Calculated properties

| Compound | Symmetry | System | measured | Method | Result |
|---|---|---|---|---|---|
| Sc2Ge3S6 | R3m | - | - | r2SCAN+rVV10 | density of states within about 0.4 eV of the Fermi energy 0.166 states/eV per atom |
| Co2Ag3Al | P2/m | - | - | GGA-PBEsol | density of states within about 0.2 eV of the Fermi energy 1.042 states/eV per atom; DOS spin polarization near EF -62.98 %; maximum local spin moment 1.033 Bohr magnetons |
| Al8P7As | R3m | -0.75% biaxial strain parallel to (0001) | - | GGA-PBE | perpendicular strain ε⊥ along the (0001) normal 0.388 % |
| rutile GeO2 | - | [100] axis strained by +2%, remaining dimensions unchanged | unstrained GeO2 (rutile, P42/mnm): band gap 4.68 eV | HSE06+D3(BJ) | calculated E_gap 3.3 eV |
| YGaP2 | P3m1 | with the lattice vectors of InGaP2 | - | PBE0@PBE | calculated E_gap 2.0 eV |
| NiCu2Al3 | P4/mmm | - | - | PET-OMat-S (machine-learned potential) | elastic stiffness constant C44 87.04 GPa; Hill-averaged Poisson ratio 0.358 |
| CdZnO2 | Cm | - | - | LDA | calculated E_gap 0.0 eV |
| AgCrSeTe | R3m | -3% biaxial strain parallel to (0001) | - | optB88-vdW | V/N 27 A^3/atom |
| LaNiSi | I4_1md | -3% biaxial strain parallel to (001) | - | LDA | density of states within about 0.2 eV of the Fermi energy 0.760 states/eV per atom; total energy per atom referenced to zero strain 17.56 meV atom⁻¹; average of the two in-plane principal stresses (tension taken as positive) -4.648 GPa |
| ZnAl2Se4 | I-4 | [001] axis strained by -3%, remaining dimensions unchanged | - | GGA-PBE | lowest zone-center optical phonon frequency (negative if imaginary) 81.18 cm-1 |
| Pb2Sn4Se3Te3 | P2/m | -2.4% biaxial strain parallel to (001) | - | LAK | total energy per atom referenced to zero strain 8.040 meV atom⁻¹; average of the two in-plane principal stresses (tension taken as positive) -1.677 GPa |
| GaAl2As2P | P3m1 | - | - | LDA | shear modulus (VRH average) 45.99 GPa; Hill Young's modulus EH 115.5 GPa; elastic stiffness constant C11 149.0 GPa; elastic stiffness constant C12 48.74 GPa; elastic stiffness constant C13 39.11 GPa |